Simulation summary

orthorhombic Au2CaGeSe4 (I222, #23) by r2SCAN with spin–orbit coupling -> valence spin splitting 28 meV, valence spin splitting coefficient α 0.19 eV Å, conduction spin splitting 2 meV, conduction spin splitting coefficient α 0.12 eV Å
monoclinic Ba3P3Sc (P21/c, #14) by r2SCAN with spin–orbit coupling -> valence spin splitting 0.00 meV, valence spin splitting coefficient α 0.00 eV Å, conduction spin splitting 0.00 meV, conduction spin splitting coefficient α 0.00 eV Å
monoclinic Ca3N6UY2 (C2/m, #12) by r2SCAN with spin–orbit coupling -> valence spin splitting 0.00 meV, valence spin splitting coefficient α 0.00 eV Å, conduction spin splitting 0.00 meV, conduction spin splitting coefficient α 0.00 eV Å
Rb3Y2ScO6 (C2/m) by r2SCAN with spin–orbit coupling -> valence spin splitting 0.00 meV, valence spin splitting coefficient α 0.00 eV Å, conduction spin splitting 0.00 meV, conduction spin splitting coefficient α 0.00 eV Å